According to PBE+D3(BJ), trigonal VSnS₃Se (P3m1) (uniaxial ε_[11̄00] = -3.6%, ε_⊥ = 0) has a magnetization M of 0.18 μB per atom.

According to SevenNet-l3i5 (machine-learned potential), orthorhombic Ti₂N₂O (Cmc2₁) has an E_form of -1.86 eV/atom.

According to PBE, mixed-valence perovskite CsAuI₃ (-2.4% biaxial strain parallel to (100)) has an E_strain of 2.552 meV per atom and a ⟨σ_∥⟩ (tension positive) of -0.393 GPa.

At the HSE06@PBE level, cubic KBH4 (F-43m) shows a computed band gap of 7.45 eV.